[the learned potential PET-MAD, at its own relaxed structure and not DFT's] KLi₂Ag₂ (space group I4/mmm, #139): volume in a learned potential, at its own relaxed structure = 24.63 Å³ per atom, formation energy in a learned potential, at its own relaxed structures = 0.043 eV per atom, energy above rivals in a learned potential, at its own relaxed structures = 180 meV per atom
[the learned potential PET-OMATPES, at its own relaxed structure and not DFT's] Mo3Ni3Ge2Si (space group P-62m): volume in a learned potential, at its own relaxed structure = 13.07 Å³ per atom, formation energy in a learned potential, at its own relaxed structures = -0.254 eV per atom, energy above rivals in a learned potential, at its own relaxed structures = 52 meV per atom
[the learned potential PET-MAD, at its own relaxed structure and not DFT's] CaCuTi₂O₆ (space group I4̄m2, #119): volume in a learned potential, at its own relaxed structure = 12.02 Å³ per atom, formation energy in a learned potential, at its own relaxed structures = -2.764 eV per atom, energy above rivals in a learned potential, at its own relaxed structures = 120 meV per atom
[the learned potential PET-OMat, at its own relaxed structure and not DFT's] K₄Li₂Pr₄Bi₅ (space group P3̄m1, #164): volume in a learned potential, at its own relaxed structure = 41.20 Å³ per atom, formation energy in a learned potential, at its own relaxed structures = -0.626 eV per atom, energy above rivals in a learned potential, at its own relaxed structures = 6 meV per atom
[the learned potential PET-OMATPES, at its own relaxed structure and not DFT's] Na₅Lu₃Fe₂O₁₀ (space group C2/m, #12): volume in a learned potential, at its own relaxed structure = 11.92 Å³ per atom, formation energy in a learned potential, at its own relaxed structures = -2.575 eV per atom, energy above rivals in a learned potential, at its own relaxed structures = 9 meV per atom
[the learned potential PET-MAD, at its own relaxed structure and not DFT's] Nb₃O₅I₅ (space group P1, #1): volume in a learned potential, at its own relaxed structure = 30.10 Å³ per atom, formation energy in a learned potential, at its own relaxed structures = -1.739 eV per atom, energy above rivals in a learned potential, at its own relaxed structures = 82 meV per atom
[the learned potential PET-MAD, at its own relaxed structure and not DFT's] CaZnClF₃ (space group R3m, #160): volume in a learned potential, at its own relaxed structure = 14.90 Å³ per atom, formation energy in a learned potential, at its own relaxed structures = -3.033 eV per atom, energy above rivals in a learned potential, at its own relaxed structures = 97 meV per atom
[the learned potential PET-OMATPES, at its own relaxed structure and not DFT's] NiPtRh₂O₆ (space group R3, #146): volume in a learned potential, at its own relaxed structure = 10.52 Å³ per atom, formation energy in a learned potential, at its own relaxed structures = -0.836 eV per atom, energy above rivals in a learned potential, at its own relaxed structures = 84 meV per atom
[the learned potential PET-OMATPES, at its own relaxed structure and not DFT's] Ca₅Mn₂O₈ (space group Immm, #71): volume in a learned potential, at its own relaxed structure = 13.35 Å³ per atom, formation energy in a learned potential, at its own relaxed structures = -2.812 eV per atom, energy above rivals in a learned potential, at its own relaxed structures = 67 meV per atom
[the learned potential PET-OMATPES, at its own relaxed structure and not DFT's] LiCr₂F₆ (space group Cccm, #66): volume in a learned potential, at its own relaxed structure = 12.67 Å³ per atom, formation energy in a learned potential, at its own relaxed structures = -2.941 eV per atom, energy above rivals in a learned potential, at its own relaxed structures = 120 meV per atom
[the learned potential PET-MAD, at its own relaxed structure and not DFT's] Cs₂CuClF₃ (space group Immm, #71): volume in a learned potential, at its own relaxed structure = 22.50 Å³ per atom, formation energy in a learned potential, at its own relaxed structures = -2.181 eV per atom, energy above rivals in a learned potential, at its own relaxed structures = 111 meV per atom
[the learned potential PET-MAD, at its own relaxed structure and not DFT's] Sc₂Ta₂B₅C (space group R3̄m, #166): volume in a learned potential, at its own relaxed structure = 10.51 Å³ per atom, formation energy in a learned potential, at its own relaxed structures = -0.867 eV per atom, energy above rivals in a learned potential, at its own relaxed structures = 47 meV per atom